Simulation summary

IrSCl (P3m1, no. 156)
functional: r2SCAN+rVV10
atomization energy per atom with SOC: 4.30 eV atom⁻¹

Li3PtO4 (P2/c)
functional: DFT (r2SCAN)
atomization energy per atom with SOC: 4.17 eV atom⁻¹

K3LiPtO4 (C2/c, no. 15)
functional: DFT (r2SCAN)
atomization energy per atom with SOC: 3.70 eV atom⁻¹

LiHfIrSi (F-43m)
functional: DFT (r2SCAN)
atomization energy per atom with SOC: 5.53 eV atom⁻¹

K3Cu3Ta2S8 (C2/c, no. 15)
functional: r2SCAN+rVV10
atomization energy per atom with SOC: 4.58 eV atom⁻¹

C18H22Cl4N6O4Pt (P-1)
functional: r2SCAN+rVV10
atomization energy per atom with SOC: 4.58 eV atom⁻¹

Ni8PtB2 (C2/m, no. 12)
functional: DFT (r2SCAN)
atomization energy per atom with SOC: 5.02 eV atom⁻¹

MgSc2HfN4 (P2/m, no. 10)
functional: DFT (r2SCAN)
atomization energy per atom with SOC: 6.26 eV atom⁻¹

RbNaTaCl6 (P-31c)
functional: r2SCAN+rVV10
atomization energy per atom with SOC: 3.81 eV atom⁻¹

Rb3Pt2O4 (Cmcm, no. 63)
functional: DFT (r2SCAN)
atomization energy per atom with SOC: 3.84 eV atom⁻¹

CuZn2WO6 (P21/c, no. 14)
functional: DFT (r2SCAN)
atomization energy per atom with SOC: 4.81 eV atom⁻¹

HfP2O7 (Pnnm, no. 58)
functional: DFT (r2SCAN)
atomization energy per atom with SOC: 6.13 eV atom⁻¹

RbIrS2 (R3m, no. 160)
functional: DFT (r2SCAN)
atomization energy per atom with SOC: 4.08 eV atom⁻¹

ilmenite-type LiTaO3 (R-3, no. 148)
functional: DFT (r2SCAN)
atomization energy per atom with SOC: 6.41 eV atom⁻¹

HfCl4 (C2/c)
functional: r2SCAN+rVV10
atomization energy per atom with SOC: 4.45 eV atom⁻¹
measured: HfCl4 (P2/c): cohesive energy 4.33 eV per atom (heats of formation)

HfVO4F (C2/m)
functional: DFT (r2SCAN)
atomization energy per atom with SOC: 6.48 eV atom⁻¹